TaRuCoAl (P4mm) / GGA-PBEsol (remark: doubtful) / Drude plasma energy (along c): 1.997 eV / resistivity times mean free path, ρλ (along c): 47.39 10⁻¹⁶ Ω m²
BaLaAg2Sb2 (P-3m1), lattice parameters set to BaLaPd2Sb2 values / r²SCAN (remark: doubtful: two programs disagree under PBEsol) / Drude plasma energy (along c): 0.483 eV / resistivity times mean free path, ρλ (along c): 553.9 10⁻¹⁶ Ω m²
BaAu2Ga (R-3m) / GGA-PBEsol (remark: doubtful) / Drude plasma energy (along c): 2.567 eV / resistivity times mean free path, ρλ (along c): 46.93 10⁻¹⁶ Ω m²
HfZr2Pd (P4/mmm) / GGA-PBEsol (remark: doubtful) / Drude plasma energy (along c): 3.854 eV / resistivity times mean free path, ρλ (along c): 13.14 10⁻¹⁶ Ω m²